Simulation summary

r²SCAN+rVV10 gives the reaction Mg-O + NH3 → Mg-NH2 + H-O of one molecule with one Mg-O bond in amorphous CaMgSi2O6 (at one 2.1 Å bond picked for a low transition state, with the attacked Mg bonded to 5 O, and the leaving O to 1 Si, 2 Mg and 1 Ca at angles of 94°, 96° and 163° to the bond) (remark: not checked against measurements; a learned potential made the glass; other bonds change too; the search is unsure in glasses with a metal) an initial-state energy (molecule next to the bond) referenced to the free gas and the bare glass of -0.48 eV.